First-principles data

formula; symmetry; functional; result
CaLa4Te5; I4/m; r2SCAN+rVV10; total DOS at the Fermi energy calculated with SOC 0.55 per eV per atom
C14H11O4Rb; C2/c; r2SCAN+rVV10; "H–C nearest-neighbor distance 1.08 angstrom; H–O nearest-neighbor distance 1.21 angstrom; C–O nearest-neighbor distance 1.24 angstrom; smallest carbon–carbon separation d_min 1.39 angstrom; Rb–O nearest-neighbor distance 2.88 angstrom"